First-principles data

With r²SCAN, we obtain for NaCuO (sodium copper oxide) (space group I4/mmm) a mean Bader charge (Na) of 0.86 e, a mean Bader charge (Cu) of 0.41 e and a mean Bader charge (O) of -1.27 e. Calculations on CsBiCuBr5 (cesium bismuth copper bromide) (space group C2/c) with r²SCAN+rVV10 yield a mean Bader charge (Cs) of 0.85 e, a mean Bader charge (Bi) of 1.48 e, a mean Bader charge (Cu) of 0.58 e and a mean Bader charge (Br) of -0.58 e. With r²SCAN, we obtain for Na2Tl2OsO6 (sodium thallium osmium oxide) (space group C2/m) a mean Bader charge (Na) of 0.89 e, a mean Bader charge (Tl) of 0.85 e, a mean Bader charge (Os) of 2.84 e and a mean Bader charge (O) of -1.05 e. With r²SCAN+U, we obtain for Ca3Fe5Sn3O16 (space group Pm) a mean Bader charge (Ca) of 1.57 e, a mean Bader charge (Fe) of 1.83 e, a mean Bader charge (Sn) of 2.52 e and a mean Bader charge (O) of -1.34 e. Calculations on BaCa2MgZn4 (space group R-3m) with r²SCAN yield a mean Bader charge (Ba) of 1.16 e, a mean Bader charge (Ca) of 1.27 e, a mean Bader charge (Mg) of 1.21 e and a mean Bader charge (Zn) of -1.23 e. With r²SCAN, we obtain for Sc5Ge2As (space group I4/mcm) a mean Bader charge (Sc) of 1.31 e, a mean Bader charge (Ge) of -2.04 e and a mean Bader charge (As) of -2.13 e. Calculations on intermetallic YSc2Fe9 (space group R-3m) with r²SCAN yield a mean Bader charge (Y) of 1.63 e, a mean Bader charge (Sc) of 1.44 e and a mean Bader charge (Fe) of -0.50 e. Calculations on ScIrZn (space group P-62m) with r²SCAN yield a mean Bader charge (Sc) of 1.59 e, a mean Bader charge (Ir) of -1.65 e and a mean Bader charge (Zn) of 0.05 e. With r²SCAN+U, we obtain for TlUWO6 (space group Imma) a mean Bader charge (Tl) of 0.86 e, a mean Bader charge (U) of 2.91 e, a mean Bader charge (W) of 3.28 e and a mean Bader charge (O) of -1.17 e. Calculations on K2BiPuS4 (potassium bismuth plutonium sulfide) (space group P2/m) with r²SCAN+rVV10 yield a mean Bader charge (K) of 0.80 e, a mean Bader charge (Bi) of 1.38 e, a mean Bader charge (Pu) of 1.83 e and a mean Bader charge (S) of -1.20 e. Calculations on CsCaRhF6 (cesium calcium rhodium fluoride) (space group Imma) with r²SCAN yield a mean Bader charge (Cs) of 0.95 e, a mean Bader charge (Ca) of 1.68 e, a mean Bader charge (Rh) of 1.69 e and a mean Bader charge (F) of -0.72 e. With r²SCAN, we obtain for intermetallic Ba2Ag3ZnSn4 (space group P-4m2) a mean Bader charge (Ba) of 1.28 e, a mean Bader charge (Ag) of -0.52 e, a mean Bader charge (Zn) of -0.04 e and a mean Bader charge (Sn) of -0.24 e. With r²SCAN, we obtain for Sc2HfGe2 (scandium hafnium germanide) (space group P4/mbm) a mean Bader charge (Sc) of 1.48 e, a mean Bader charge (Hf) of 0.68 e and a mean Bader charge (Ge) of -1.82 e. Calculations on NaLiHgSe2 (sodium lithium mercury selenide) (space group C2/m) with r²SCAN+rVV10 yield a mean Bader charge (Na) of 0.85 e, a mean Bader charge (Li) of 0.88 e, a mean Bader charge (Hg) of 0.36 e and a mean Bader charge (Se) of -1.05 e. Calculations on Ba3ScRhO6 (barium scandium rhodium oxide) (space group R-3c) with r²SCAN yield a mean Bader charge (Ba) of 1.53 e, a mean Bader charge (Sc) of 2.01 e, a mean Bader charge (Rh) of 1.20 e and a mean Bader charge (O) of -1.30 e. Calculations on Rh6Ga2B (rhodium gallium boride) (space group Fm-3m) with r²SCAN yield a mean Bader charge (Rh) of -0.28 e, a mean Bader charge (Ga) of 0.70 e and a mean Bader charge (B) of 0.29 e. Calculations on intermetallic Tb2Al (space group Pnma) with r²SCAN yield a mean Bader charge (Tb) of 0.97 e and a mean Bader charge (Al) of -1.95 e. With r²SCAN+rVV10, we obtain for CaLa2As3 (calcium lanthanum arsenide) (space group P-3m1) a mean Bader charge (Ca) of 1.44 e, a mean Bader charge (La) of 1.65 e and a mean Bader charge (As) of -1.58 e. With r²SCAN, we obtain for intermetallic Sc4MgGa3 (space group R-3m) a mean Bader charge (Sc) of 1.32 e, a mean Bader charge (Mg) of 1.27 e and a mean Bader charge (Ga) of -2.19 e. With r²SCAN, we obtain for intermetallic Sc3Au2Al3 (space group P-62m) a mean Bader charge (Sc) of 1.57 e, a mean Bader charge (Au) of -2.17 e and a mean Bader charge (Al) of -0.12 e. Calculations on CoPdRhS4 (cobalt palladium rhodium sulfide) (space group Imma) with r²SCAN yield a mean Bader charge (Co) of 0.78 e, a mean Bader charge (Pd) of 0.34 e, a mean Bader charge (Rh) of 0.58 e and a mean Bader charge (S) of -0.42 e. Calculations on La2Mg3Ag9 (space group C222) with r²SCAN yield a mean Bader charge (La) of 1.54 e, a mean Bader charge (Mg) of 1.49 e and a mean Bader charge (Ag) of -0.84 e. With r²SCAN, we obtain for Sr2ZnRuO6 (space group P21/c) a mean Bader charge (Sr) of 1.64 e, a mean Bader charge (Zn) of 1.42 e, a mean Bader charge (Ru) of 2.22 e and a mean Bader charge (O) of -1.15 e. Calculations on NiRe2O8·4H2O (space group P-1) with r²SCAN+U+rVV10 yield a mean Bader charge (Ni) of 1.44 e, a mean Bader charge (Re) of 2.96 e, a mean Bader charge (O) of -1.04 e and a mean Bader charge (H) of 0.64 e.